Computed values

β-Si3N4(0001) with 6.0 NH2 and 6.0 NH per nm², etch step (*N)2(*NH)SiH + HF(g) + H2O(g) → (*N)2(*NH)SiF + H2(g) + H2O(g) (HF replacing H, with H2O as the proton's relay), 1.50 nm² cell / RPBE//r2SCAN+rVV10 (remark: not checked against measurements) / coadsorption energy E_coads of both reactant molecules (negative = bound) -0.65 eV